First-principles data

monoclinic HfO2 (P21/c), Ba on Hf's site next to a vacancy of O, charge -3, spin 1/2, on the O site with 3 Hf at a mean 2.08 Å, about C1 symmetry, nucleus: O with 4 Hf at 2.13 to 2.23 Å, 5.32 Å from the atom with the most spin
functional: r2SCAN on HSE06 geometries
remark: in a test radical the isotropic part was over 25% off the all-electron value
¹⁷O isotropic hyperfine coupling constant: -9.80 MHz
¹⁷O anisotropic hfi parameter (A∥ − a)/2: -0.89 MHz

rutile GeO2 (P42/mnm, #136), zinc-on-germanium substitution, charge 0, spin 1, about Cs symmetry, nucleus: O with 2 Ge at 1.82 to 1.87 Å and 1 Zn at 1.94 Å, 2.52 Å from the atom with the most spin
functional: DD-PBE0 on HSE06 geometries
¹⁷O isotropic hyperfine coupling constant: -15.1 MHz
¹⁷O anisotropic hfi parameter (A∥ − a)/2: -11.9 MHz
oxygen-17 quadrupole coupling constant (QCC): 8.59 MHz
net spin within the atom's Voronoi cell: 0.144 electrons